r²SCAN predicts that an In atom (neighbours O at 2.04, 2.06, 2.13, 2.17 and 2.27 Å; nearest metal Zn at 3.05 Å; 3.22 Å from the defect) at an O vacancy (charge +1; the missing O was bonded to 1 In and 2 Ga; nearest metals Ga at 1.8 Å, Ga at 2.0 Å, In at 2.5 Å, In at 3.2 Å and Ga at 3.7 Å) in a-InGaZnO$_{4}$ (cooling rate 3 K/ps) (remark: a learned potential made the glass; this form is never the stable one in HSE06) has a net s spin on the atom (in its PAW sphere) of -0.001 electrons, a net p spin on the atom (in its PAW sphere) of -0.002 electrons and a net d spin on the atom (in its PAW sphere) of 0.000 electrons.